Simulation summary

At the r²SCAN level, aluminum monophosphide [P6_3] (non-spin-polarized) shows a formation energy of -0.63 eV per atom. In the lab, AlP (F-43m) shows a formation enthalpy of -160 kJ/mol.

At the r²SCAN+rVV10 level, Rb3Mo2Cl9 [R3m] shows a formation energy of -1.78 eV per atom.

At the HSE level, TlScS2 [R3m] shows a formation energy of -1.52 eV per atom.

According to r²SCAN+rVV10, Au(AsF6)F2 [P-1] has a formation energy of -1.78 eV per atom.